Computed values

Calculations on rhombohedral ordered In0.6Ga0.4P0.4Sb0.6 in R3m with PET-OMAD-S+D3(BJ) (machine-learned potential) yield a lowest optical phonon at the zone centre (negative if imaginary) of 24.30 cm⁻¹.
Calculations on rhombohedral Ag1 Cu4 Pt2 in R3m with EAM (force field) yield a lowest optical phonon at the zone centre (negative if imaginary) of 27.91 cm⁻¹.
Calculations on Pt4NiAu in P4/mmm with EAM (force field) yield a lowest optical phonon at the zone centre (negative if imaginary) of 44.54 cm⁻¹.
Calculations on Y3Cu2Al in P4/mmm with SevenNet-0 (machine-learned potential) yield a lowest optical phonon at the zone centre (negative if imaginary) of 63.74 cm⁻¹.
Calculations on trigonal Be1 Se1 Te2 Zn2 in P3m1 with GGA-PBEsol yield a lowest optical phonon at the zone centre (negative if imaginary) of 41.00 cm⁻¹.
With PET-OMat-S (machine-learned potential), we obtain for rhombohedral C3 W4 in R-3m a lowest optical phonon at the zone centre (negative if imaginary) of 78.57 cm⁻¹.
With PET-OMat-S (machine-learned potential), we obtain for tetragonal Co4 Ru1 Si5 in P4/mmm a lowest optical phonon at the zone centre (negative if imaginary) of 70.15 cm⁻¹.
Calculations on tetragonal Hf4 Rh1 Zr1 in P4/mmm with GGA-PBEsol yield a lowest optical phonon at the zone centre (negative if imaginary) of 53.35 cm⁻¹.
Calculations on LiBa2RuO6 in Fm-3m with GGA-PBEsol (remark: doubtful) yield a lowest optical phonon at the zone centre (negative if imaginary) of 112.2 cm⁻¹.
Calculations on rhombohedral Pd1 Pt2 Sb2 in R-3m with GGA-PBEsol yield a lowest optical phonon at the zone centre (negative if imaginary) of 75.95 cm⁻¹.
With BEEF-vdW, we obtain for CaMgIn in P4/nmm a lowest optical phonon at the zone centre (negative if imaginary) of 69.48 cm⁻¹.
Calculations on tetragonal Ag1 Ca4 Pd1 in P4/mcc with GGA-PBEsol yield a lowest optical phonon at the zone centre (negative if imaginary) of 33.89 cm⁻¹.